Simulation summary

α-As<sub>2</sub>Te<sub>3</sub> (space group C2/m), Si<sub>Te</sub> center, 4i lattice site, nearest-neighbour shell of 3 As atoms, mean separation 2.82 Å
functional: HSE
Si–As nearest-neighbour bond length for charge 0: 2.42 angstrom
silicon displacement from the lattice site in the 0 charge state: 1.00 angstrom
Si–As nearest-neighbour bond length for charge -2: 2.42 angstrom
silicon displacement from the lattice site in the -2 charge state: 0.20 angstrom